First-principles data

When AgScO2 [P63/mmc] is calculated with PBEsol, with HSE06's band energies, the acoustic scattering fraction of the p-type resistivity ρac/ρ (nearest 5%) is 10 %, the momentum scattering time of holes is 10 fs, the c-axis hole mobility (tetragonal, trigonal or hexagonal crystal) is 4 cm²/(V s), the hole mobility along the highest-mobility axis (full matrix elements) is 10 cm²/(V s), the thermopower magnitude at a hole density of 10¹⁸ cm⁻³ from the same model is 670 μV/K and the m*_DOS,h (HSE06 bands) is 7.19 m₀.
When Ga2 Mg2 S1 Se4 [P-3m1] is calculated with PBEsol, with HSE06's band energies, the acoustic scattering fraction of the p-type resistivity ρac/ρ (nearest 5%) is 0.00 %, the momentum scattering time of holes is 12 fs, the c-axis hole mobility (tetragonal, trigonal or hexagonal crystal) is 0.0 cm²/(V s), the hole mobility along the highest-mobility axis (full matrix elements) is 35 cm²/(V s), the thermopower magnitude at a hole density of 10¹⁸ cm⁻³ from the same model is 430 μV/K and the m*_DOS,h (HSE06 bands) is 1.15 m₀.
When Zn2SnS4 [I-42m] is calculated with PBEsol, with HSE06's band energies, the acoustic scattering fraction of the p-type resistivity ρac/ρ (nearest 5%) is 5 %, the momentum scattering time of holes is 16 fs, the c-axis hole mobility (tetragonal, trigonal or hexagonal crystal) is 28 cm²/(V s), the hole mobility along the highest-mobility axis (full matrix elements) is 28 cm²/(V s), the thermopower magnitude at a hole density of 10¹⁸ cm⁻³ from the same model is 540 μV/K and the m*_DOS,h (HSE06 bands) is 1.41 m₀.
We ran PBEsol, with HSE06's band energies on Ag3 P2 Rb3 [R-3m] and found that its acoustic scattering fraction of the p-type resistivity ρac/ρ (nearest 5%) is 5 %, its momentum scattering time of holes is 6 fs, its c-axis hole mobility (tetragonal, trigonal or hexagonal crystal) is 6 cm²/(V s), its hole mobility along the highest-mobility axis (full matrix elements) is 8 cm²/(V s), its thermopower magnitude at a hole density of 10¹⁸ cm⁻³ from the same model is 600 μV/K and its m*_DOS,h (HSE06 bands) is 2.09 m₀.
When Se3 Zr1 [P21/m] is calculated with PBEsol, with HSE06's band energies, the acoustic scattering fraction of the p-type resistivity ρac/ρ (nearest 5%) is 5 %, the momentum scattering time of holes is 22 fs, the hole mobility along the highest-mobility axis (full matrix elements) is 150 cm²/(V s), the thermopower magnitude at a hole density of 10¹⁸ cm⁻³ from the same model is 450 μV/K, the m*_DOS,h (HSE06 bands) is 1.03 m₀ and the weighted hole mobility μ(m*_DOS/me)^(3/2) is 68 cm²/(V s).
We ran PBEsol, with HSE06's band energies on Ba1 O4 Sn3 [P-62c] (carriers: holes) and found that its acoustic scattering fraction of the p-type resistivity ρac/ρ (nearest 5%) is 5 % and its m*_DOS,h (HSE06 bands) is 1.72 m₀.
We ran PBEsol, with HSE06's band energies on Li1 Mg1 Na1 S2 [P3m1] and found that its acoustic scattering fraction of the p-type resistivity ρac/ρ (nearest 5%) is 5 %, its momentum scattering time of holes is 5 fs, its c-axis hole mobility (tetragonal, trigonal or hexagonal crystal) is 1 cm²/(V s), its hole mobility along the highest-mobility axis (full matrix elements) is 6 cm²/(V s), its thermopower magnitude at a hole density of 10¹⁸ cm⁻³ from the same model is 580 μV/K and its m*_DOS,h (HSE06 bands) is 2.45 m₀.
When Sc2 Se4 Sr1 [Fd-3m] is calculated with PBEsol, with HSE06's band energies, the acoustic scattering fraction of the p-type resistivity ρac/ρ (nearest 5%) is 10 %, the momentum scattering time of holes is 4 fs, the hole mobility along the highest-mobility axis (full matrix elements) is 3 cm²/(V s), the thermopower magnitude at a hole density of 10¹⁸ cm⁻³ from the same model is 660 μV/K, the m*_DOS,h (HSE06 bands) is 7.33 m₀ and the weighted hole mobility μw,h is 61 cm²/(V s).
We ran PBEsol, with HSE06's band energies on chalcopyrite MgSnP2 and found that its acoustic scattering fraction of the p-type resistivity ρac/ρ (nearest 5%) is 15 %, its momentum scattering time of holes is 51 fs, its c-axis hole mobility (tetragonal, trigonal or hexagonal crystal) is 160 cm²/(V s), its hole mobility along the highest-mobility axis (full matrix elements) is 160 cm²/(V s), its thermopower magnitude at a hole density of 10¹⁸ cm⁻³ from the same model is 420 μV/K and its m*_DOS,h (HSE06 bands) is 0.67 m₀.
When chalcopyrite ZnGeP2 is calculated with PBEsol, with HSE06's band energies, the acoustic scattering fraction of the p-type resistivity ρac/ρ (nearest 5%) is 15 %, the momentum scattering time of holes is 120 fs, the c-axis hole mobility (tetragonal, trigonal or hexagonal crystal) is 550 cm²/(V s), the hole mobility along the highest-mobility axis (full matrix elements) is 550 cm²/(V s), the thermopower magnitude at a hole density of 10¹⁸ cm⁻³ from the same model is 370 μV/K and the m*_DOS,h (HSE06 bands) is 0.48 m₀.
We ran PBEsol, with HSE06's band energies on TlSe-type TlInTe2 and found that its acoustic scattering fraction of the p-type resistivity ρac/ρ (nearest 5%) is 5 %, its momentum scattering time of holes is 19 fs, its c-axis hole mobility (tetragonal, trigonal or hexagonal crystal) is 35 cm²/(V s), its hole mobility along the highest-mobility axis (full matrix elements) is 110 cm²/(V s), its thermopower magnitude at a hole density of 10¹⁸ cm⁻³ from the same model is 420 μV/K and its m*_DOS,h (HSE06 bands) is 0.51 m₀.
We ran PBEsol, with HSE06's band energies on ilmenite NaSbO3 [R-3] and found that its acoustic scattering fraction of the p-type resistivity ρac/ρ (nearest 5%) is 5 %, its momentum scattering time of holes is 2 fs, its c-axis hole mobility (tetragonal, trigonal or hexagonal crystal) is 0.0 cm²/(V s), its hole mobility along the highest-mobility axis (full matrix elements) is 0.0 cm²/(V s), its thermopower magnitude at a hole density of 10¹⁸ cm⁻³ from the same model is 830 μV/K and its m*_DOS,h (HSE06 bands) is 23.89 m₀.